First-principles data

We ran r²SCAN+rVV10 with PBEsol's Born charges and ε∞ on B1 MgO with 4 substitutional Be on the Mg sublattice per 16-formula-unit supercell (one quasi-random cell, (001) film at 0% biaxial strain, space group P1, pseudocubic axes a ≤ b, single domain at 0 K and fixed strain) (remark: this method missed its lab check; r2SCAN+rVV10 misses the rise in permittivity seen in real (Be,Mg)O films) and found that its lowest principal static dielectric constant is 8.69, its intermediate principal static relative permittivity is 9.09 and its max. principal static k-value is 11.0.
When GdScO3 perovskite (pseudomorphic (001) layer, in-plane strain εxx = εyy = +1%, P21/m, pseudocubic axes b ≥ a, one domain, constant-strain conditions at 0 K) is calculated with DFT (LDA) (remark: not checked against measurements), the lowest principal static dielectric constant is 21.1, the intermediate principal static relative permittivity is 25.4 and the max. principal static k-value is 27.6.
When TiO2 in the rutile structure with Dy on 2 of the Ti sites and 1 O site left vacant in 8 formula units (lowest-energy configuration found, relaxed at zero stress, space group Imm2, ideal rutile axes a ≤ b, single domain, clamped, 0 K) is calculated with DFT-PBEsol (remark: the same calculation in r2SCAN+rVV10 missed its lab check; undoped rutile TiO2 comes out much too soft), the lowest principal static dielectric constant is 14.3, the intermediate principal static relative permittivity is 46.6 and the max. principal static k-value is 47.5.
When anatase TiO2 with 2 Al for Ti and 1 O vacancy in 8 formula units (lowest arrangement found, stress-free, space group P-1, the ideal anatase cell's axes a ≤ b, single domain at 0 K and fixed strain) is calculated with r²SCAN+rVV10 with PBEsol's Born charges and ε∞ (remark: this method missed its lab check; the anatase cell is partly reconstructed; a lower form of the anatase cell exists), the lowest principal static dielectric constant is 14.2, the intermediate principal static relative permittivity is 18.6 and the max. principal static k-value is 22.5.
We ran DFT-PBEsol on perovskite-phase SrTiO3 with Ba occupying 4 of the Sr sites in 8 formula units (one quasi-random cell, (110) film at +2% biaxial strain, space group Cc, pseudocubic axes a ≤ b, single domain at 0 K and fixed strain) (remark: the same calculation in r2SCAN+rVV10 missed its lab check; for one orientation of the dopants; the cell is polar, so this may be a frozen ferroelectric's response; omits the quantum motion that keeps real SrTiO3 non-polar) and found that its lowest principal static dielectric constant is 34.1, its intermediate principal static relative permittivity is 76.2 and its max. principal static k-value is 90.1.
When a perovskite cell of 8 SrHfO3 units with co-substitution of 1 Hf by Y and 1 O by F (most stable configuration found, fully relaxed, P1 symmetry, pseudocubic a ≤ b ≤ c, clamped single-domain values at 0 K) is calculated with DFT-PBEsol (remark: the same calculation in r2SCAN+rVV10 missed its lab check), the lowest principal static dielectric constant is 25.9, the intermediate principal static relative permittivity is 27.4 and the max. principal static k-value is 33.6.
We ran DFT-PBEsol on a superlattice of alternating rutile TiO2 and SiO2 layers in the (110) orientation (3 and 1 cation planes in turn, stress-free, space group Pmma, the ideal rutile cell's axes a ≤ b, single domain at 0 K and fixed strain) (remark: the same calculation in r2SCAN+rVV10 missed its lab check; functionals give different space groups; undoped rutile TiO2 comes out much too soft) and found that its lowest principal static dielectric constant is 47.2, its intermediate principal static relative permittivity is 77.3 and its max. principal static k-value is 1270.
When SrTiO3 perovskite ((110) film at +2% biaxial strain, space group Cc, pseudocubic axes a ≤ b, single domain at 0 K and fixed strain) is calculated with r²SCAN+rVV10 with PBEsol's Born charges and ε∞ (remark: this method missed its lab check; the cell is polar, so this may be a frozen ferroelectric's response; omits the quantum motion that keeps real SrTiO3 non-polar), the lowest principal static dielectric constant is 59.9, the intermediate principal static relative permittivity is 117 and the max. principal static k-value is 166.
When B1 MgO with 1 substitutional Be on the Mg sublattice per 16-formula-unit supercell ((111) film biaxially strained by 0%, R3m structure, pseudo-cubic cell with a ≤ b ≤ c, single domain, clamped at constant strain, 0 K) is calculated with DFT-PBEsol (remark: the same calculation in r2SCAN+rVV10 missed its lab check; r2SCAN+rVV10 misses the rise in permittivity seen in real (Be,Mg)O films), the lowest principal static dielectric constant is 10.2, the intermediate principal static relative permittivity is 10.2 and the max. principal static k-value is 11.0.
When TiO2 in the rutile structure with Sc on 2 of the Ti sites and 1 O site left vacant in 8 formula units (lowest arrangement found, (110) film clamped to the lattice of RuO2, space group Imm2, the ideal rutile cell's axes a ≤ b, single domain at 0 K and fixed strain) is calculated with DFT-PBEsol (remark: the same calculation in r2SCAN+rVV10 missed its lab check; for one orientation of the dopants; undoped rutile TiO2 comes out much too soft), the lowest principal static dielectric constant is 18.4, the intermediate principal static relative permittivity is 35.8 and the max. principal static k-value is 46.1.